Simulation summary

crystal  symmetry  theory  remark  result
C14H8F12FeP2  #15  r2SCAN+rVV10  -  Fe 3d electron count per atom (filled states) 6.7; occupied Fe 3d band center relative to the valence band maximum -0.54 eV; C 2p electron count per atom (filled states) 2.5; occupied C 2p band center relative to the valence band maximum -5.84 eV; P 3p electron count per atom (filled states) 2.7; occupied P 3p band center relative to the valence band maximum -3.91 eV
Ag1 Mo2 O8 Pu1  #82  DFT (r2SCAN)  -  shortest Mo–O distance 1.78 Å; shortest Pu–O distance 2.43 Å; shortest Ag–O distance 2.51 Å
Pb2Cm2O7  #227  DFT (r2SCAN)  -  Pb 6s electron count per atom (filled states) 0.9; occupied Pb 6s band center relative to the valence band maximum -7.64 eV; Pb 6p electron count per atom (filled states) 0.9; occupied Pb 6p band center relative to the valence band maximum -4.11 eV; Cm 6d PDOS per atom integrated over occupied states 1.1; centre of the filled Cm 6d band with respect to the valence band maximum -3.21 eV
Ba1 Bi1 O6 Sb1  #163  hybrid DFT (HSE06)  -  calculated minimum vertical gap between the valence and conduction bands 3.38 eV; bandgap calculated with spin–orbit coupling (SOC) 3.38 eV; calculated spin-orbit-corrected direct band-gap energy 3.38 eV
C12H11N3O4  #4  r2SCAN+rVV10  -  volume 9.3 Å³/atom
Al1 Ge2 La6  #71  DFT (r2SCAN)  -  La 5d electron count per atom (filled states) 2.1; band center ε_5d − EF of occupied La states -1.32 eV; La 4f electron count per atom (filled states) 0.1; band center ε_4f − EF of occupied La states -1.04 eV; Al 3p electron count per atom (filled states) 2.2; band center ε_3p − EF of occupied Al states -1.17 eV
B1 C1 Co2 La1  #63  DFT (r2SCAN)  -  B 2p electron count per atom (filled states) 2.5; band center ε_2p − EF of occupied B states -2.82 eV; C 2p electron count per atom (filled states) 3.1; band center ε_2p − EF of occupied C states -3.74 eV
Co1 Nb1 Se3 Tl1  #11  DFT (r2SCAN)  -  hole effective mass along the b axis 1.4 m_e; hole mass 13° off the bc-plane normal 2.3 m_e; hole mass 13° off the c-axis 3.6 m_e
Na3Sr3Bi2P  P-62m  r2SCAN+rVV10  -  in-plane (ab) hole effective mass 1.9 m_e; effective mass of holes in the c direction 0.12 m_e
As2 Fe1 O1  #26  r2SCAN+rVV10 shifted to the HSE06 gap  -  calculated absorption edge offset above Eg 0.24 eV; direct absorption edge (α = 10 μm⁻¹) 2.01 eV; α_direct at λ = 589 nm 17 per μm; ideal solar cell efficiency for a 0.5 μm thick absorber with direct absorption only 24.1 %
Ca4 In3  #166  DFT (r2SCAN)  -  CIELAB lightness L* 82; CIE a* -1; CIE b* 5; CIE 1976 a,b chroma 5
Dy3 Na3 Pa1 S8  #166  r2SCAN shifted to the HSE06 gap  4f levels left out  calculated absorption edge offset above Eg 0.12 eV; direct absorption edge (α = 10 μm⁻¹) 4.58 eV; α_direct at λ = 589 nm 2.2 per μm; ideal solar cell efficiency for a 0.5 μm thick absorber with direct absorption only 19.6 %
Al2 Er3 Ni6  #229  DFT (r2SCAN)  metallic, and in good metals electrons carry most of the heat  Wiedemann–Franz estimate of κe at T = 300 K 13 W/(m·K); bulk/shear modulus ratio 1.89; longitudinal sound velocity 4.70 km s⁻¹; S-wave velocity VS 2.62 km s⁻¹; average sound velocity 2.92 km s⁻¹; Debye temp. 348 K; minimum lattice thermal conductivity κ_min 0.89 W/(m·K)
Sc12Co6Bi  Im-3  DFT (r2SCAN)  -  ε″ (interband, 3 eV) 16; ε″ (interband, 5 eV) 7.3
Ba1 Ca2 Sr3  #63  DFT (r2SCAN)  -  μ0M 0.048 T; DOS spin polarization at EF 23 %
CsRb3Os2O8  P-3m1  DFT (r2SCAN)  -  shortest Os–O distance 1.77 Å; shortest Rb–O distance 2.63 Å; shortest Cs–O distance 2.90 Å
Sc5CoZn4  P4/mmm  DFT (r2SCAN)  -  magnetic moment per atom 0.05 μB/atom
LuIn3  Pm-3m  DFT (r2SCAN)  -  shortest Lu–In distance 3.22 Å
Cl8 Ga2 In1 Na1  #147  hybrid DFT (HSE06)  -  calculated minimum vertical gap between the valence and conduction bands 5.74 eV; bandgap calculated with spin–orbit coupling (SOC) 5.49 eV
Ba2 F6 Ni1  #164  r2SCAN+U  -  me* (∥ ab) 21 m_e
C12H12CaN2O8  #14  r2SCAN+rVV10  -  electron effective mass at 21° from [101] 2.5 m_e; electron effective mass at 14° from [10−1] 4.0 m_e; b-axis electron effective mass 8.5 m_e
Pd4PtCu3  Immm  DFT (r2SCAN)  -  minimum Cu–Cu interatomic distance 2.44 Å; shortest Pd–Cu distance 2.59 Å; shortest Pt–Cu distance 2.61 Å
Cr2 Mo6 V3  #12  DFT (r2SCAN)  -  volume 14.5 Å³/atom
Ac3 O7 Ta1  #63  DFT (r2SCAN)  -  shortest Ta–O distance 2.00 Å; shortest Ac–O distance 2.42 Å